DFT results

Formula & Space group & System & Method & Remark & Result \\
\hline
lithium zinc thiophosphate & I$\bar{4}$ & at 0.5 GPa & MACE-MPA-0+D3(BJ) (machine-learned potential) & - & bulk modulus K 43 GPa \\
Zr$_2$Ge$_2$PCl & P4mm & - & PET-MAD-S 1.6 (machine-learned potential) & - & ΔE$_f$ -0.99 eV per atom \\
rock-salt lanthanum monoarsenide & - & at 4 GPa & PET-OMat-S (machine-learned potential) & without LO-TO splitting & highest Γ-point phonon frequency 127 1/cm \\
chromium oxide bromide & - & 2D sheet, biaxially strained in plane by -3% & optB86b-vdW & - & electron affinity 4.52 eV \\